| Compound | Symmetry | Theory | Shortest Ni–Ga bond length [angstrom] | Closest Ni–Ni contact distance [angstrom] | Shortest Sc–Ni bond length [angstrom] |
|---|---|---|---|---|---|
| orthorhombic ScNi4Ga2 | Fmmm | DFT-r2SCAN | 2.33 | 2.44 | 2.49 |